## zirconium mononitride (Fm-3m), interstitial bromine atom, Br kicks out one N and occupies its site, HBr and H2 partial pressures of 1 bar each, neglecting compound formation
RPBE on rescaled r²SCAN geometries results
remark: not checked against measurements; the small cell strains the interstitial, raising its energy
log10 of the solubility in Br atoms per host atom (100 °C): -133.2
log10 of the solubility in Br atoms per host atom (400 °C): -76.1
log10 of the solubility in Br atoms per host atom (800 °C): -49.5

## titanium monosilicide (Pnma), interstitial bromine atom, Br kicks out one Si and occupies its site, HBr and H2 partial pressures of 1 bar each, neglecting compound formation
PBEsol on rescaled r²SCAN geometries results
remark: not checked against measurements; the lowest interstitial has a host atom off its site, which may take a high barrier to reach; in the undisturbed crystal it would dissolve less, bind to vacancies more strongly and perhaps move faster; the small cell strains the interstitial, raising its energy
log10 of the solubility in Br atoms per host atom (100 °C): -93.6
log10 of the solubility in Br atoms per host atom (400 °C): -54.2
log10 of the solubility in Br atoms per host atom (800 °C): -35.8

## tantalum metal (Im-3m), interstitial bromine atom, HBr and H2 partial pressures of 1 bar each, compound formation neglected
PBEsol on rescaled r²SCAN geometries results
remark: not checked against measurements
log10 of the solubility in Br atoms per host atom (100 °C): -64.6
log10 of the solubility in Br atoms per host atom (400 °C): -38.1
log10 of the solubility in Br atoms per host atom (800 °C): -25.7

## MoN (Pnma), interstitial Br, Br takes a site of N and pushes that atom out, under 1 bar each of HBr and H2, if no compound forms
RPBE on rescaled r²SCAN geometries results
remark: not checked against measurements; the defect's cell may have distorted, which slightly raises its energy; the small cell strains the interstitial, raising its energy
log10 of the solubility in Br atoms per host atom (100 °C): -121.0
log10 of the solubility in Br atoms per host atom (400 °C): -69.6
log10 of the solubility in Br atoms per host atom (800 °C): -45.7